Simulation summary

Pb$_4$S$_2$SeTe (space group Pm), +0.75% biaxial strain in the (100) plane | LDA (VWN) (remark: doubtful: the gap is so narrow that the bands may be inverted) | harmonic average of the effective mass of holes over crystal directions: 0.256 m₀
rhombohedral LaAlO3 (space group R-3c), +1% biaxial strain in the (0001) plane | DFT (r2SCAN) (remark: doubtful) | harmonic average of the effective mass of holes over crystal directions: 1.167 m₀
ZnGaInO$_4$ (space group R3m), -1.2% uniaxial strain along [0001] | DFT (PBEsol) (remark: doubtful: the differences between the cells may be largely numerical noise or rounding) | harmonic average of the effective mass of holes over crystal directions: 1.031 m₀
Pb2ZrSnO6 (space group P4/mmm), at 4 GPa | DFT (r2SCAN) (remark: doubtful) | harmonic average of the effective mass of holes over crystal directions: 0.519 m₀